Computed values

hydroxylated monoclinic HfO2(-111) surface (2.3 terminal OH/nm², 2.3 bridging OH/nm²), surface Hf atom (bonded to 6 O, and to O of the adsorbate; 1.6 Å below the adsorbate-free surface's top heavy atom) beside intact adsorbed (3-aminopropyl)triethoxysilane, surface coverage 0.76 nm⁻²
functional: r2SCAN+rVV10
remark: partly dissociated, with a bond stretched by over 18%; a bond of the surface opens
shortest Hf–O bond length: 2.07 angstrom
d_max(Hf–O): 2.22 angstrom
d(Hf–O_ads): 2.07 angstrom